Simulation summary

formula; space group; system; theory; migration barrier in all three directions [eV]
wurtzite magnesium telluride; -; V_Mg migration, ion charge: 2, path: the easiest that leads in all three directions; r2SCAN+rVV10 on a learned potential's paths; 1.01
scandium trialuminide; #194; Al diffusing interstitially, path: the easiest that leads in all three directions; r2SCAN on a learned potential's paths; 1.47
Mn2LaBaO6; #123; V_O migration, path: the easiest that leads in all three directions; r2SCAN+U on a learned potential's paths; 2.00
titanium monosulfide; #187; S diffusing interstitially, path: the easiest that leads in all three directions; r2SCAN on a learned potential's paths; 2.09
orthorhombic calcium titanate; -; V_O migration, ion charge: -2, path: the easiest that leads in all three directions; r2SCAN on a learned potential's paths; 0.42
Cu2MgSiSe4; Pmn21; Cu migration by the vacancy mechanism, charge: 1, path: the easiest that leads in all three directions; r2SCAN on a learned potential's paths; 1.03
ordered Hf0.25Zr0.75O2; #121; V_O migration, ion charge: -2, path: the easiest that leads in all three directions; r2SCAN on a learned potential's paths; 0.56
Nb3S4; #176; V_S migration, path: the easiest that leads in all three directions; r2SCAN on a learned potential's paths; 3.14
LaCO; C2/m; La migration by the vacancy mechanism, charge: 3, path: the easiest that leads in all three directions; r2SCAN on a learned potential's paths; 3.07
Mg2Mn(PO4)2; P21/c; Mg migration by the vacancy mechanism, charge: 2, path: the easiest that leads in all three directions; r2SCAN+U on a learned potential's paths; 2.23
Zr2InN; P63/mmc; N migration by the interstitial mechanism, path: the easiest that leads in all three directions; r2SCAN on a learned potential's paths; 2.63
monoclinic Sn5Cu6; -; V_Cu migration, path: the easiest that leads in all three directions; r2SCAN on a learned potential's paths; 1.34